When LaSc2O4I (P4/mmm) is calculated with MACE-MPA-0 (machine-learned potential), the lowest optical phonon at the zone centre (negative if imaginary) is -47.46 cm⁻¹. We ran PBEsol+DMFT on B4 Ti1 Y1 (Pmma, no. 51) (2 + 2 superlattice) and found that its largest lasting moment of a d shell in the paramagnet is 0.014 μB, its largest instantaneous moment of a d shell is 1.544 μB and its mass enhancement of the quasiparticles is 1.050. When In2TaNbO8 (P2) (+1.5% biaxial strain in the (010) plane, other dimensions held) is calculated with DFT (PBEsol) (remark: without LO-TO splitting), the highest zone-center phonon frequency is 769 cm⁻¹. We ran M06 on Au1 Ge1 Sc1 (F-43m, no. 216) (on the lattice of ScAuSn) and found that its computed band gap is 0.96 eV.